According to r2SCAN, magnesium at the hafnium position (MgHf) in monoclinic ordered Hf₀.₅Zr₀.₅O₂ [Pc, No. 7] (total magnetization (μB): 1 for q = +1, 0 for q = 0, metastable minimum for q = 0) (remark: the same atoms are lower as another defect) has a mass-weighted displacement ΔQ between the charge states (+1/0) of 2.41 amu^½ Å and a largest displacement of an atom between the charge states (+1/0) of 0.21 Å.
According to r²SCAN+rVV10, a C atom (bonded to 2 N, and to 3 W of the surface) of intact adsorbed 1,3-dimethylimidazol-2-ylidene on bare W(110) (coverage 0.88 per nm²) has a bond length C-N of 1.47 Å, a shortest bond length C-W (to the surface) of 2.11 Å, a longest bond length C-W (to the surface) of 2.44 Å and a height above the adsorbate-free surface's top heavy atom of 1.6 Å.
At the harmonic transition-state theory on optB88-vdW//rev-vdW-DF2 level, the bimolecular surface step from Al(CH₃CH(CH₂)CH₃)2* + RuCl₄* to Al(CH₃CH(CH₂)CH₃)2Cl* + RuCl₃* on RuAl(100) terminated by Al atoms (remark: the same calculation in rev-vdW-DF2 missed its lab check on barriers; a bond is so stretched that an adsorbate may be little more than its pieces; the barrier may be too low, as DFT didn't follow the whole path) shows a log10 of the backward rate constant in s⁻¹ (300 °C, per site at unit coverages) of 4.2.
At the DD-r²SCAN level, antisite nitrogen on the aluminum sublattice (NAl) in aluminum nitride (AlN) (total magnetization (μB): 1 for q = -3, 0 for q = -4, metastable minimum for q = -3) (remark: an unsure charge correction; such values missed their lab check) shows a vertical photoionization energy (electron release from charge -4) of 2.66 eV and a vertical emission energy if radiative (hole capture at charge -4) of 3.99 eV.